Relaxed structures from a DFT study of these cases:
- a Si dangling bond (backed by three Si, a centre of the Pb family) with added F near the interface of HfO2/SiO2 on Si(110)
- a Si dangling bond (backed by three Si, a centre of the Pb family) near the interface of HfO2/SiO2 on Si(110)

They can include metastable forms and reference structures, such as a clean host or a free molecule. Learned potentials proposed many of the starting structures, and made any amorphous part.

A periodic cell (FH4Hf34O130Si122, net moment 1 μB), relaxed in r2SCAN:
291
Lattice="10.8885 0 0 0 11.549 0 -0.6497 0.8591 35.8661" pbc="T T T"
Si 2.39 5.845 0.153
Si 6.701 7.968 0.241
Si 2.541 9.864 0.236
Si 6.75 3.956 0.327
Si 8.015 5.995 0.255
Si 1.182 7.909 0.301
Si 7.896 10.031 0.322
Si 2.576 2.134 0.449
Si 1.224 0.222 0.546
Si 6.489 0.371 0.511
Si 8.093 2.044 0.503
Si 1.093 3.936 0.516
Si 3.908 5.95 2.062
Si 9.345 5.986 2.244
Si 5.28 7.894 2.154
Si 3.878 9.799 2.212
Si 5.347 4.064 2.255
Si 10.728 7.918 2.263
Si 9.325 9.849 2.25
Si 5.169 0.208 2.389
Si 10.764 0.17 2.442
Si 9.432 2.096 2.404
Si 3.915 2.178 2.364
Si 10.69 4.053 2.431
Si 2.585 5.984 4.101
Si 6.585 7.874 4.125
Si 6.632 0.187 4.227
Si 7.986 2.122 4.247
Si 6.691 4.096 4.185
Si 8.022 6.012 4.176
Si 1.178 7.884 4.197
Si 2.556 9.785 4.187
Si 7.941 9.784 4.157
Si 1.238 0.173 4.307
Si 2.532 2.156 4.268
Si 1.2 4.088 4.297
Si 5.279 0.2 6.144
Si 4.015 2.181 6.083
Si 5.332 4.105 6.098
Si 3.906 5.984 6.083
Si 9.349 5.968 6.127
Si 5.269 7.893 6.081
Si 10.724 7.875 6.137
Si 9.267 9.732 6.1
Si 3.924 9.819 6.113
Si 10.602 11.648 6.08
Si 9.358 2.112 6.182
Si 10.723 4.055 6.218
F 1.728 1.322 8.018
Si 7.987 5.979 8.045
Si 6.585 7.873 8.028
Si 0.932 11.379 8.019
Si 6.623 0.2 8.07
Si 7.991 2.127 8.105
Si 3.006 2.759 8.083
Si 6.633 4.053 8.064
Si 1.188 4.194 8.145
Si 2.587 6.034 8.067
Si 1.2 7.92 8.061
Si 2.598 9.781 8.069
Si 7.942 9.787 8.067
Si 9.401 5.984 9.924
Si 10.588 11.646 9.942
Si 9.395 2.112 10.01
Si 5.357 4.066 10.047
Si 3.911 5.936 10.038
Si -0.151 7.905 9.984
Si 5.236 7.888 9.965
Si 9.266 9.746 10.023
Si 5.271 11.758 9.993
Si 3.971 2.182 10.101
Si -0.167 4.067 10.079
Si 3.902 9.835 10.05
Si 2.358 2.172 11.849
Si 8.106 6.019 11.842
Si 6.671 7.862 11.812
Si 1.12 11.725 11.751
Si 6.89 4.045 11.859
Si 1.24 7.868 11.888
Si 6.669 11.775 11.879
Si 8.12 2.062 11.998
Si 2.544 5.943 11.997
Si 2.517 9.843 11.989
Si 7.986 9.802 11.996
Si 1.025 4.076 12.137
Si 5.145 0.446 13.625
Si 3.814 2.341 13.607
Si 5.368 4.097 13.552
Si 5.359 7.997 13.709
Si -0.121 11.71 13.716
Si 4.053 6.001 13.825
Si 9.302 6.013 13.843
Si -0.056 7.793 13.812
Si 4.095 9.93 13.769
Si 9.489 9.685 13.861
Si 9.235 1.897 14.13
Si 10.451 3.995 14.174
O 1.251 11.837 14.682
H 5.849 0.722 14.881
H 8.306 6.229 14.93
O 6.359 8.329 14.971
O 3.262 2.772 15.138
O 5.61 3.943 15.225
O 0.873 7.833 15.204
O 3.477 5.463 15.309
O 8.763 9.334 15.311
O 8.243 1.476 15.409
O 3.858 9.727 15.4
O 0.27 4.229 15.677
Si 4.081 4.02 15.86
Si 7.275 9.228 15.947
O 6.841 10.788 16.113
Si 1.254 11.546 16.262
O 0.427 10.165 16.431
Si 7.611 0.582 16.633
Si 0.935 8.636 16.598
Si 3.451 9.933 16.928
O 0.499 1.176 17.004
O 2.696 11.371 16.963
Si -0.119 4.508 17.212
O 2.427 8.699 17.228
O 4.027 3.911 17.449
O 9.416 5.398 17.36
O 7.187 8.492 17.366
O 6.528 1.414 17.533
O 8.786 11.647 17.646
O -0.044 8.011 17.694
O 1.075 5.258 18.016
O 10.414 3.179 18.058
O 4.543 9.946 18.124
Si 0.473 1.934 18.408
O 7.056 5.884 18.645
Si 8.647 5.76 18.715
O 1.933 2.314 19.019
Si 6.512 1.802 19.117
O 8.985 7.335 19.176
Hf 6.853 7.936 19.196
Si 10.485 8.005 19.249
O 7.311 3.165 19.348
Hf 3.648 3.718 19.366
Hf 9.119 11.135 19.503
O -0.11 1.01 19.643
Si 1.259 5.553 19.622
O 4.774 7.909 19.67
Si 4.231 9.488 19.672
O 5.003 2.059 19.759
O 2.845 5.59 19.863
O 7.715 9.623 19.897
O 7.256 0.611 19.981
O 0.592 6.991 20.011
O 10.383 9.449 19.975
O 9.003 4.988 20.095
O 2.733 9.807 20.133
O 0.587 4.372 20.492
O 5.026 4.778 20.509
Hf 7.003 4.552 20.732
O 5.23 10.118 20.775
O 6.704 6.72 21.019
Hf 1.613 1.466 21.077
O 2.995 2.962 21.152
Hf 4.487 6.638 21.42
O 9.038 11.296 21.542
Hf 6.916 10.767 21.624
O 3.18 12.033 21.794
Hf 10.1 4.663 21.933
Hf 4.592 2.109 21.99
O 3.088 7.967 22.022
O 0.726 11.204 21.995
O 6.394 3.061 22.064
O 9.548 7.446 22.094
Hf 2.49 10 22.145
Hf 9.996 9.434 22.238
O 8.078 5.026 22.539
O 7.801 9.212 22.612
O 5.658 12.014 22.634
O 9.448 2.875 22.688
O 1.016 2.168 22.83
O 3.4 5.576 22.803
Hf 7.737 7.126 22.819
O 0.52 5.55 23.006
O 0.947 8.784 22.952
O 5.606 7.404 23.106
Hf 10.14 0.882 23.232
Hf 1.784 6.983 23.46
O 3.758 2.892 23.733
Hf 7.582 2.914 23.753
O 3.784 10.024 23.763
O 8.231 0.975 23.889
O 9.799 10.494 23.899
O 5.981 4.687 24.448
Hf 4.015 4.835 24.539
Hf 4.88 8.496 24.623
O 6.288 10.131 24.626
Hf 4.969 11.682 24.582
Hf 1.906 2.299 24.746
O 6.051 1.88 24.798
O 8.338 6.735 24.758
O 3.332 7.128 24.84
O 0.185 1.153 25.013
O 3.127 0.771 25.26
O 2.077 4.282 25.273
O 0.685 6.817 25.367
Hf 8.278 10.544 25.406
O 7.962 3.524 25.65
Hf 7.151 5.451 26.017
O 5.866 7.088 26.002
O 9.717 9.225 26.009
Hf 9.797 7.345 26.127
O 8.869 12.037 26.486
O 4.511 9.243 26.603
O 5.268 11.812 26.641
Hf 6.449 2.346 26.742
O 3.89 5.419 26.651
Hf 1.746 5.681 26.807
O 1.596 2.053 26.887
O 7.37 9.832 27.069
Hf -0.11 12.072 27.05
O 4.4 2.57 27.179
O 8.576 6.146 27.337
Hf 3.253 0.799 27.413
O 6.232 4.279 27.406
O 1.737 10.843 27.377
Hf 4.459 7.344 27.462
O 0.138 4.669 27.566
O 2.446 7.552 27.609
Hf 5.731 10.209 27.925
O -0.124 7.415 27.991
Hf 1.118 9.046 28.262
Hf 4.394 4.182 28.416
O 6.804 1.649 28.527
O -0.434 1.757 28.489
O 2.454 4.562 28.478
O -0.51 10.455 28.464
Hf 1.034 3.046 28.702
O 5.356 8.504 28.943
Hf 9.768 5.674 28.98
O 4.899 6.061 29.029
O 4.295 11.441 29.019
O 2.632 1.838 29.263
O 8.022 11.292 29.65
O 8.249 4.625 29.731
Si 9.489 10.63 29.817
Si 7.302 1.161 29.971
O 0.189 4.34 30.131
O 1.729 8.98 30.075
O 4.689 3.295 30.303
O 9.179 9.154 30.293
Hf 4.102 1.144 30.593
O 8.341 2.191 30.629
Hf 5.351 7.214 30.639
O 9.746 6.737 30.653
O 6.027 0.913 30.927
O -0.492 11.458 30.862
O 7.219 7.517 31.05
Si 8.168 3.741 31.075
Si 8.778 7.895 31.197
O 3.985 8.4 31.372
Si 2.39 8.482 31.486
O 0.42 2.298 31.617
Si 0.049 3.885 31.699
Si 5.187 4.04 31.707
O 4.816 5.587 31.71
O 6.784 3.897 31.886
O 1.795 7.026 31.876
Si -0.235 0.882 32.11
O 9.389 4.075 32.114
O 3.276 11.761 32.108
O 1.104 4.644 32.657
O 9.003 8.357 32.733
O 1.982 9.491 32.672
O 4.412 3.081 32.793
O 9.271 1.109 32.913
Si 2.267 11.014 33.128
O 0.843 11.77 33.1
Si 1.287 6.189 33.153
O -0.18 6.627 33.64
Si 9.582 7.687 34.062
Si 4.346 3.047 34.425
O 2.274 6.405 34.445
Si 8.951 1.15 34.487
O 2.75 10.946 34.687
O 8.128 2.491 34.902
O 2.802 3.061 34.906
O 5.112 4.399 34.919
O 8.416 6.889 34.852
H 5.154 8.803 34.912
O 8.168 11.327 34.879
O 5.027 1.68 34.985
O -0.634 8.837 34.984
O -0.523 1.258 35.222
H -0.512 4.616 35.252

A periodic cell (FH4Hf34O130Si122, charge +1), relaxed in r2SCAN:
291
Lattice="10.8885 0 0 0 11.549 0 -0.6497 0.8591 35.8661" pbc="T T T"
Si 2.424 5.856 0.126
Si 8.042 6.003 0.219
Si 6.737 7.98 0.209
Si 2.56 9.873 0.199
Si 6.78 3.969 0.295
Si 1.205 7.915 0.28
Si 7.93 10.039 0.314
Si 2.61 2.144 0.431
Si 1.247 0.243 0.481
Si 6.521 0.379 0.492
Si 8.117 2.057 0.474
Si 1.129 3.947 0.497
Si 3.95 5.973 2.042
Si 5.335 7.915 2.135
Si 5.387 4.085 2.231
Si 9.363 5.982 2.221
Si 10.748 7.917 2.247
Si 3.913 9.806 2.168
Si 9.345 9.847 2.249
Si 10.77 0.173 2.349
Si 3.97 2.197 2.329
Si 5.205 0.212 2.371
Si 9.454 2.11 2.376
Si 10.719 4.061 2.403
Si 2.614 5.998 4.078
Si 6.655 7.89 4.112
Si 2.597 9.791 4.137
Si 1.295 0.198 4.158
Si 6.669 0.197 4.211
Si 8.009 2.131 4.225
Si 2.572 2.181 4.21
Si 6.689 4.09 4.188
Si 8.047 6.002 4.162
Si 1.206 7.898 4.176
Si 8.018 9.816 4.2
Si 1.225 4.104 4.268
Si 10.749 0.218 5.983
Si 5.332 7.868 6.049
Si 4.016 9.792 6.031
Si 5.309 0.211 6.115
Si 3.977 2.161 6.093
Si 5.315 4.091 6.098
Si 3.916 5.991 6.073
Si 9.367 6.007 6.116
Si 10.759 7.906 6.123
Si 9.389 9.826 6.139
Si 9.391 2.154 6.151
Si 10.738 4.092 6.184
Si 1.525 0.2 7.592
Si 2.637 2.205 8.032
Si 6.639 4.069 8.047
Si 7.998 6 8.029
Si 1.219 7.939 8.05
Si 6.618 7.905 8.014
Si 2.704 9.773 7.971
Si 6.625 0.219 8.06
Si 7.998 2.139 8.078
Si 1.192 4.072 8.122
Si 2.573 5.988 8.059
Si 7.978 9.836 8.067
F 0.363 11.464 8.866
Si 9.402 6.025 9.909
Si 5.241 7.898 9.943
Si 3.892 2.147 10.024
Si 5.306 4.046 10.002
Si 3.903 5.947 10.027
Si -0.149 7.96 9.984
Si 3.909 9.849 10.022
Si 5.271 11.768 9.987
Si 9.3 2.222 10.055
Si -0.164 4.101 10.08
Si 9.183 9.746 10.099
Si 10.34 11.734 10.32
Si 2.342 2.207 11.841
Si 6.81 4.053 11.843
Si 8.078 6.009 11.819
Si 6.621 7.84 11.827
Si 1.218 7.883 11.893
Si 1.121 11.757 11.86
Si 6.629 11.778 11.898
Si 8.048 2.086 12.048
Si 2.53 5.962 11.991
Si 2.507 9.848 11.971
Si 1.003 4.1 12.146
Si 7.916 9.783 12.062
Si 5.109 0.465 13.642
Si 3.789 2.362 13.608
Si 5.317 4.133 13.559
Si 5.321 8.003 13.731
Si 9.263 6.016 13.834
Si -0.084 7.797 13.818
Si 4.069 9.946 13.781
Si -0.138 11.724 13.797
Si 4.001 6.025 13.851
Si 9.465 9.69 13.904
Si 9.208 1.918 14.167
Si 10.427 4.014 14.191
O 1.237 11.854 14.743
H 5.823 0.747 14.889
H 8.258 6.238 14.911
O 6.347 8.341 14.963
O 3.223 2.788 15.127
O 5.568 3.965 15.221
O 0.847 7.816 15.201
O 3.424 5.471 15.32
O 8.751 9.31 15.344
O 8.212 1.494 15.428
O 3.826 9.748 15.404
O 0.257 4.249 15.676
Si 4.04 4.029 15.873
Si 7.251 9.227 15.967
O 6.829 10.794 16.088
Si 1.236 11.532 16.32
O 0.416 10.142 16.433
Si 0.923 8.612 16.605
Si 7.59 0.579 16.652
Si 3.436 9.919 16.949
O 0.462 1.152 17.049
O 2.676 11.354 17.012
Si -0.132 4.521 17.22
O 2.421 8.671 17.216
O 9.398 5.404 17.351
O 7.148 8.492 17.376
O 6.5 1.4 17.544
O 3.995 3.904 17.452
O 8.769 11.635 17.645
O -0.053 7.991 17.698
O 10.4 3.186 18.049
O 1.062 5.27 18.014
O 4.539 9.925 18.127
Si 0.45 1.945 18.438
O 7.042 5.888 18.64
Si 8.632 5.762 18.712
O 1.917 2.314 19.027
Si 6.498 1.797 19.13
O 8.974 7.335 19.175
Hf 6.841 7.933 19.219
O 7.298 3.161 19.34
Si 10.474 8.001 19.257
Hf 3.64 3.717 19.386
Hf 9.108 11.132 19.515
Si 1.251 5.554 19.625
O -0.14 1.029 19.67
O 4.763 7.899 19.676
Si 4.228 9.478 19.684
O 4.991 2.055 19.767
O 2.836 5.587 19.861
O 7.712 9.62 19.901
O 7.247 0.607 19.988
O 0.585 6.992 20.016
O 10.379 9.45 19.97
O 8.995 4.984 20.086
O 2.73 9.807 20.136
O 0.577 4.368 20.483
O 5.022 4.778 20.511
Hf 6.998 4.545 20.733
O 5.234 10.105 20.779
O 6.705 6.716 21.02
Hf 1.609 1.459 21.089
O 2.989 2.96 21.159
Hf 4.486 6.636 21.436
O 9.032 11.289 21.547
Hf 6.914 10.761 21.64
O 3.178 12.03 21.803
Hf 10.096 4.661 21.932
Hf 4.588 2.107 22.003
O 3.088 7.965 22.025
O 0.723 11.199 21.996
O 6.392 3.055 22.06
O 9.548 7.439 22.088
Hf 9.998 9.43 22.242
Hf 2.489 9.996 22.154
O 8.075 5.021 22.534
O 7.806 9.204 22.617
O 5.655 12.01 22.635
O 9.447 2.872 22.685
O 1.015 2.167 22.834
O 3.399 5.571 22.805
Hf 7.74 7.12 22.823
O 0.521 5.543 23.001
O 0.947 8.779 22.955
O 5.609 7.4 23.107
Hf 10.139 0.881 23.237
Hf 1.782 6.976 23.464
O 3.758 2.893 23.737
Hf 7.582 2.912 23.75
O 3.785 10.018 23.767
O 8.23 0.971 23.887
O 9.802 10.492 23.899
O 5.987 4.684 24.445
Hf 4.02 4.837 24.546
Hf 4.883 8.492 24.628
O 6.292 10.125 24.619
Hf 4.973 11.676 24.585
Hf 1.909 2.3 24.75
O 6.05 1.879 24.791
O 8.347 6.726 24.756
O 3.338 7.12 24.839
O 0.186 1.152 25.014
O 3.131 0.767 25.258
O 2.082 4.282 25.277
O 0.692 6.814 25.362
Hf 8.282 10.538 25.405
O 7.967 3.518 25.647
Hf 7.16 5.445 26.017
O 5.873 7.082 25.999
O 9.725 9.219 26.002
Hf 9.804 7.341 26.123
O 8.87 12.031 26.486
O 4.523 9.239 26.607
O 5.282 11.807 26.639
Hf 6.454 2.343 26.736
O 3.897 5.418 26.653
Hf 1.752 5.684 26.811
O 1.602 2.047 26.883
Hf -0.105 12.065 27.046
O 7.38 9.817 27.063
O 4.403 2.568 27.166
O 8.584 6.143 27.337
Hf 3.262 0.793 27.407
O 6.237 4.275 27.401
O 1.746 10.839 27.374
Hf 4.475 7.338 27.466
O 0.144 4.66 27.562
O 2.463 7.553 27.608
Hf 5.748 10.202 27.926
O -0.103 7.401 27.981
Hf 1.132 9.041 28.253
Hf 4.398 4.175 28.408
O -0.507 10.438 28.446
O -0.422 1.745 28.491
O 6.797 1.662 28.529
O 2.459 4.562 28.478
Hf 1.043 3.04 28.691
O 5.383 8.495 28.944
Hf 9.782 5.668 28.973
O 4.911 6.051 29.03
O 4.305 11.434 29.013
O 2.648 1.839 29.254
O 8.021 11.294 29.62
O 8.262 4.626 29.733
Si 9.48 10.616 29.789
Si 7.307 1.162 29.964
O 0.199 4.327 30.129
O 1.742 8.976 30.069
O 4.704 3.289 30.294
O 9.144 9.143 30.258
Hf 4.117 1.138 30.578
O 8.353 2.187 30.619
O 9.773 6.737 30.647
Hf 5.37 7.202 30.635
O -0.495 11.435 30.839
O 6.04 0.908 30.928
Si 8.182 3.736 31.069
O 7.236 7.485 31.076
Si 8.791 7.886 31.182
O 4.005 8.393 31.365
Si 2.41 8.468 31.469
O 0.429 2.279 31.617
Si 0.061 3.868 31.693
Si 5.204 4.036 31.692
O 4.826 5.58 31.712
O 6.799 3.891 31.884
O 1.822 7.005 31.854
Si -0.232 0.859 32.082
O 9.402 4.062 32.115
O 3.277 11.751 32.086
O 1.115 4.629 32.657
O 9.044 8.371 32.712
O 2.001 9.463 32.669
O 4.432 3.075 32.782
O 9.267 1.083 32.882
Si 1.314 6.176 33.132
Si 2.272 10.996 33.096
O 0.838 11.731 33.074
O -0.142 6.634 33.64
Si 9.614 7.694 34.037
Si 4.366 3.049 34.405
O 2.305 6.399 34.428
Si 8.989 1.171 34.456
O 2.766 10.946 34.658
O 8.447 6.894 34.828
O 8.147 2.498 34.878
O 2.824 3.067 34.888
O 5.124 4.403 34.912
H 5.174 8.819 34.893
O 8.254 11.342 34.918
O 5.045 1.685 34.98
O -0.618 8.842 34.977
O -0.459 1.348 35.136
H -0.478 4.625 35.236

A periodic cell (FH4Hf34O130Si122, charge +1), relaxed in r2SCAN:
291
Lattice="10.8885 0 0 0 11.549 0 -0.6497 0.8591 35.8661" pbc="T T T"
Si 2.386 5.845 0.139
Si 8.013 5.997 0.244
Si 6.699 7.969 0.233
Si 2.539 9.863 0.225
Si 6.751 3.958 0.324
Si 1.177 7.909 0.293
Si 7.89 10.033 0.317
Si 2.569 2.134 0.446
Si 1.222 0.22 0.543
Si 6.485 0.374 0.509
Si 8.091 2.045 0.499
Si 1.087 3.937 0.507
Si 3.908 5.952 2.052
Si 5.282 7.894 2.149
Si 9.338 5.988 2.24
Si 3.877 9.797 2.204
Si 9.323 9.852 2.247
Si 5.343 4.065 2.253
Si 10.724 7.92 2.259
Si 5.167 0.205 2.389
Si 10.764 0.172 2.443
Si 9.431 2.096 2.401
Si 3.914 2.176 2.362
Si 10.685 4.056 2.422
Si 2.586 5.989 4.091
Si 6.586 7.875 4.124
Si 6.625 0.186 4.231
Si 7.986 2.118 4.246
Si 6.687 4.09 4.182
Si 8.021 6.008 4.177
Si 1.178 7.887 4.191
Si 2.559 9.786 4.179
Si 7.945 9.784 4.16
Si 1.246 0.176 4.304
Si 2.529 2.168 4.264
Si 1.199 4.097 4.283
Si 4.02 2.209 6.082
Si 5.346 4.133 6.1
Si 3.91 6.005 6.071
Si 9.351 5.968 6.128
Si 5.276 7.91 6.08
Si 10.73 7.87 6.131
Si 9.273 9.733 6.1
Si 3.918 9.827 6.109
Si 10.607 11.657 6.073
Si 5.279 0.209 6.154
Si 9.357 2.119 6.182
Si 10.734 4.055 6.204
Si 7.997 5.995 8.046
Si 6.587 7.883 8.026
Si 0.882 11.282 8.025
Si 6.629 0.205 8.071
F 1.814 1.21 8.065
Si 7.992 2.133 8.105
Si 2.889 2.587 8.079
Si 6.649 4.07 8.065
Si 1.202 4.179 8.143
Si 2.608 6.027 8.067
Si 1.19 7.88 8.067
Si 2.597 9.733 8.071
Si 7.949 9.793 8.067
Si 9.405 5.98 9.925
Si 9.393 2.116 10.009
Si 5.374 4.101 10.049
Si -0.15 7.9 9.996
Si 5.245 7.909 9.964
Si 9.26 9.74 10.03
Si 10.578 11.644 9.954
Si 5.271 11.769 9.984
Si 3.981 2.216 10.098
Si -0.152 4.063 10.09
Si 3.917 5.962 10.053
Si 3.895 9.847 10.059
Si 2.351 2.184 11.839
Si 8.107 6.015 11.841
Si 6.671 7.862 11.812
Si 1.123 11.727 11.754
Si 6.887 4.042 11.863
Si 1.238 7.874 11.899
Si 6.659 11.777 11.879
Si 8.119 2.059 11.998
Si 2.544 5.95 12.006
Si 2.519 9.846 12.003
Si 7.984 9.803 12.004
Si 1.022 4.085 12.152
Si 5.142 0.449 13.633
Si 3.811 2.34 13.599
Si 5.357 4.099 13.551
Si 5.366 7.999 13.714
Si -0.121 11.721 13.72
Si 4.054 6.007 13.834
Si 9.293 6.015 13.849
Si -0.062 7.794 13.823
Si 4.101 9.929 13.785
Si 9.493 9.693 13.875
Si 9.229 1.901 14.141
Si 10.441 4 14.188
O 1.253 11.862 14.672
H 5.853 0.751 14.877
H 8.287 6.231 14.925
O 6.381 8.331 14.956
O 3.247 2.777 15.117
O 5.598 3.934 15.215
O 0.871 7.822 15.204
O 3.473 5.461 15.306
O 8.768 9.337 15.316
O 8.236 1.478 15.406
O 3.874 9.712 15.407
O 0.266 4.233 15.676
Si 4.07 4.014 15.863
Si 7.276 9.232 15.955
O 6.839 10.794 16.091
Si 1.261 11.553 16.254
O 0.439 10.165 16.389
Si 7.609 0.58 16.64
Si 0.934 8.637 16.597
Si 3.454 9.932 16.937
O 2.706 11.374 16.941
O 0.501 1.174 17
Si -0.124 4.51 17.219
O 2.425 8.701 17.225
O 4.015 3.897 17.443
O 9.41 5.397 17.353
O 7.179 8.497 17.366
O 6.524 1.411 17.532
O 8.787 11.638 17.637
O -0.054 8.029 17.688
O 10.412 3.174 18.049
O 1.071 5.265 18.008
O 4.543 9.95 18.129
Si 0.473 1.931 18.41
O 7.052 5.89 18.634
Si 8.641 5.762 18.711
O 1.931 2.311 19.016
Si 6.508 1.802 19.12
O 8.984 7.335 19.169
Hf 6.849 7.935 19.206
Si 10.48 8.01 19.248
O 7.307 3.166 19.341
Hf 3.647 3.717 19.375
Hf 9.114 11.134 19.508
O -0.114 1.006 19.638
Si 1.259 5.558 19.618
O 4.772 7.911 19.669
Si 4.232 9.489 19.681
O 5 2.058 19.757
O 2.845 5.589 19.853
O 7.713 9.623 19.895
O 7.254 0.61 19.977
O 0.596 6.999 19.999
O 10.381 9.453 19.973
O 9 4.987 20.088
O 2.733 9.812 20.134
O 0.583 4.377 20.483
O 5.026 4.78 20.508
Hf 7.002 4.549 20.733
O 5.233 10.117 20.78
O 6.708 6.721 21.014
Hf 1.612 1.46 21.08
O 2.993 2.961 21.15
Hf 4.488 6.641 21.428
O 9.037 11.297 21.541
Hf 6.918 10.768 21.633
O 3.18 12.033 21.798
Hf 10.1 4.663 21.931
Hf 4.591 2.11 21.998
O 3.089 7.968 22.021
O 0.725 11.202 21.994
O 6.395 3.059 22.061
O 9.551 7.445 22.088
Hf 9.999 9.434 22.24
Hf 2.491 9.999 22.151
O 8.079 5.027 22.535
O 7.804 9.21 22.61
O 5.658 12.016 22.636
O 9.448 2.875 22.686
O 1.016 2.168 22.828
O 3.402 5.575 22.801
Hf 7.742 7.126 22.82
O 0.522 5.548 23.003
O 0.949 8.784 22.954
O 5.61 7.403 23.104
Hf 10.14 0.883 23.236
Hf 1.783 6.981 23.462
O 3.759 2.894 23.732
Hf 7.582 2.914 23.753
O 3.786 10.022 23.765
O 8.23 0.974 23.888
O 9.798 10.494 23.899
O 5.985 4.688 24.446
Hf 4.018 4.838 24.542
Hf 4.884 8.494 24.625
O 6.292 10.129 24.624
Hf 4.972 11.681 24.585
Hf 1.907 2.301 24.746
O 6.051 1.881 24.798
O 8.342 6.738 24.758
O 3.336 7.124 24.838
O 0.185 1.155 25.014
O 3.129 0.773 25.259
O 2.08 4.283 25.274
O 0.687 6.817 25.366
Hf 8.281 10.543 25.41
O 7.965 3.523 25.65
Hf 7.156 5.45 26.016
O 5.868 7.086 26.001
O 9.727 9.231 26.014
Hf 9.8 7.349 26.128
O 8.867 12.038 26.489
O 4.516 9.241 26.604
O 5.273 11.81 26.642
Hf 6.453 2.346 26.743
O 3.893 5.418 26.653
Hf 1.748 5.683 26.808
O 1.597 2.052 26.886
O 7.375 9.825 27.07
Hf -0.11 12.071 27.051
O 4.402 2.569 27.178
O 8.579 6.148 27.337
Hf 3.255 0.798 27.41
O 6.234 4.28 27.404
O 1.739 10.842 27.375
Hf 4.464 7.342 27.464
O 0.139 4.668 27.566
O 2.451 7.553 27.609
Hf 5.736 10.206 27.924
O -0.118 7.413 27.991
Hf 1.123 9.046 28.259
Hf 4.395 4.181 28.413
O 6.802 1.656 28.532
O -0.429 1.752 28.495
O 2.456 4.563 28.479
O -0.506 10.453 28.467
Hf 1.037 3.046 28.695
O 5.358 8.504 28.947
Hf 9.772 5.674 28.976
O 4.903 6.058 29.032
O 4.296 11.438 29.018
O 2.636 1.839 29.261
O 8.026 11.297 29.648
O 8.251 4.628 29.734
Si 9.488 10.629 29.816
Si 7.303 1.164 29.973
O 0.19 4.334 30.132
O 1.734 8.984 30.075
O 4.689 3.293 30.305
O 9.167 9.154 30.292
Hf 4.105 1.141 30.585
O 8.342 2.192 30.636
Hf 5.352 7.214 30.637
O 9.754 6.736 30.655
O 6.029 0.914 30.93
O -0.49 11.45 30.87
Si 8.169 3.744 31.075
O 7.221 7.506 31.059
Si 8.779 7.891 31.191
O 3.988 8.4 31.381
Si 2.394 8.486 31.483
O 0.422 2.296 31.631
Si 0.048 3.882 31.697
Si 5.188 4.044 31.703
O 4.813 5.588 31.715
O 6.784 3.899 31.89
O 1.795 7.029 31.877
Si -0.233 0.879 32.11
O 9.389 4.076 32.119
O 3.273 11.768 32.11
O 1.101 4.643 32.662
O 9.008 8.355 32.731
O 1.983 9.49 32.676
O 4.414 3.09 32.798
O 9.271 1.106 32.915
Si 1.291 6.188 33.146
Si 2.265 11.016 33.121
O 0.838 11.768 33.114
O -0.168 6.632 33.662
Si 9.583 7.688 34.057
Si 4.342 3.052 34.421
O 2.28 6.4 34.445
Si 8.945 1.15 34.482
O 2.75 10.947 34.687
O 8.121 2.491 34.902
O 2.8 3.065 34.914
O 5.102 4.403 34.934
O 8.419 6.888 34.853
H 5.144 8.807 34.911
O 8.161 11.328 34.88
O 5.019 1.686 34.994
O 10.24 8.84 34.993
O -0.539 1.259 35.239
H -0.524 4.61 35.251
